Computed values

Formula & Case & Method & Remark & Result \\
\hline
the aqueous reaction H2O2 + SiH(OH)(SiH3)2 → H2O + SiH(OH)(SiH3)(OSiH3) & undissociated molecules at 1 mol/L in pure water, no explicit solvent & ωB97M-V/SMD//B3LYP-D4 & checked against only a few measurements & reaction Gibbs energy Δ$_{r}$G at 25 °C -527.4 kJ/mol; electronic reaction energy ΔE -545.0 kJ/mol \\
clean Si(111)-2×2 with adatoms & reaction SiH3Cl(g) → SiH3* + Cl* (dissociative adsorption; SiH3 goes to the Si rest atom and Cl to the Si adatom) at an adatom and the nearest rest atom (bare Si and bare Si), in-plane supercell area of 1.54 nm² & HSE06-D3(BJ)//r²SCAN+rVV10 & r2SCAN+rVV10 missed its lab check on barriers & intrinsic activation energy (adsorbed state to transition state) 0.08 eV; transition state energy E$_{TS}$ referenced to the non-interacting reactants -0.40 eV; backward energy barrier 1.95 eV; overall energy barrier (largest rise from any state to a subsequent one) 0.08 eV \\
one Pt atom on suspended single-layer 1H-MoTe$_{2}$ containing one Mo vacancy & - & r²SCAN+rVV10 & this method missed its lab check & binding energy at the global-minimum site with respect to the free atom, positive if bound 7.98 eV; most favorable site energy measured from bulk platinum -1.87 eV; ΔE$_{min}$ (ref. adatom on pristine sheet) -4.35 eV \\
organosilicate glass (SiCOH) with CH3/Si = 1/3 (Si$_{30}$C$_{10}$O$_{55}$H$_{30}$ model) & reaction Si-CH3 + H2 → Si-H + CH4 of one molecule with one Si-CH3 bond, for a single bond of 1.83 Å chosen as representative, the attacked Si having 3 O and 1 C nearest neighbours and the leaving C having 3 H and 1 Si at 109°, 111° and 113° to the bond, molecule adjacent prior to reaction & r²SCAN+rVV10 & the glass is a bond-switching model & distance of the departing carbon atom from the attacked silicon atom 1.83 Å; r(Si_attacked–H_mol) for the molecule's attacking atom 4.09 Å; distance of the transferred hydrogen from the incoming molecule's attacking hydrogen 0.75 Å; distance between the leaving C and the transferred H 3.52 Å \\
heterobilayer with SnS$_{2}$ on top of polar CuInP$_{2}$Se$_{6}$ & √3×√3 supercell stacked on 1×1 with a 30° rotation, lattice mismatch taken up by the polar layer, whose dipole points towards the SnS$_{2}$ on its side with Cu & HSE06-D3(BJ) on r²SCAN+rVV10 geometries & not checked against measurements & vacuum-to-vacuum electrostatic potential step (top minus bottom) 0.264 V \\
gas-phase dissociative ionization e⁻ + Rh(CO)(PMe3) → Rh(PMe3)⁺ + CO + 2 e⁻ & - & ωB97M-V//ωB97X-D3(BJ) & not checked against measurements & minimum energy thermochemically required for the reaction at 0 K 7.73 eV \\
1,3-butadiene adsorbed on α-cristobalite SiO2(101) with 4.9 single silanols per nm² & molecular adsorption, coverage 0.61 nm⁻² & r²SCAN+rVV10 & this method missed its lab check & E$_{ads}$ (negative for stable adsorption) -0.48 eV \\
amorphous InGaZnO4 of low density (5.53 g/cm³) & Zn atom (with a share of the trapped electrons; neighbours O at 1.97, 1.98 and 2.10 Å; nearest metal Ga at 2.34 Å; 3.58 Å from the defect) at interstitial H (charge -1; as a hydroxyl; nearest metals In at 2.5 Å, Ga at 2.6 Å, In at 2.8 Å, In at 2.8 Å and Zn at 2.9 Å) & DFT (r2SCAN) & not checked against measurements; a learned potential made the glass; it may ionize in a larger cell; metals trap two of the electrons, and in HSE06 such forms are almost never as stable as charge +1; without the cell's charged background, about 0.2 eV higher per unit of positive charge; with the core hole its sign may differ & Zn 1s binding energy shift in the initial-state approximation, relative to the Zn mean in the pristine film 0.45 eV; ΔE$_{B}$(Zn 1s, initial state) with respect to the same site in the defect-free cell 0.31 eV \\
gaseous tris(dimethylamido)(isopropyl)tin (Sn(iPr)(NMe2)3) & Sn atom (bonded to 3 N and C), isolated molecule & RPBE ΔSCF on r²SCAN+rVV10 geometries & its calibration, in a metal, may not carry over & Sn 3d5/2 ionization potential (IP, relative to vacuum, aligned to one experimental line) 491.11 eV \\
the reaction cod* → cyclo[CH2CH2CHCHCH2CHCHCH]* + H* on Si-terminated PtSi(011) (axes b < a < c) & cod: 1,5-cyclooctadiene & harmonic transition-state theory on r²SCAN+rVV10//rev-vdW-DF2 & the same calculation in rev-vdW-DF2 missed its lab check on barriers; the surface itself rearranges & log₁₀(k_−1/s⁻¹), reverse step, per site with θ = 1 for each reacting adsorbate, T = 300 °C -1.1 \\
clean W(110) & HfI4 adsorbed on a full inhibitor layer of (dimethylamino)trimethylsilane (bound by SiMe3(NMe2) → SiC5H14N* + ½ H2; 2.0 per nm²), A = 1.48 nm² per cell & r²SCAN+rVV10 & not checked against measurements; it binds more strongly between the inhibitors & molecular adsorption energy (negative if bound) -0.46 eV \\
beta-Si$_{3}$N$_{4}$ & tantalum interstitial (Ta$_{i}$), charge -2, spin 1/2, about C1 symmetry, nucleus: Ta with 5 N at 2.39 to 2.69 Å and 3 Si at 2.46 to 2.70 Å, part of the defect and with the most spin & DD-PBE0 on HSE06 geometries & transition-metal guests' couplings missed their lab check; a lower, rearranged state exists; much of the isotropic part may be the PAW potential's error; the PAW potential made test molecules' isotropic parts too large; the orbital term is left out, and may be large; the isotropic part lacks core polarization & ¹⁸¹Ta isotropic hyperfine constant a 650 MHz \\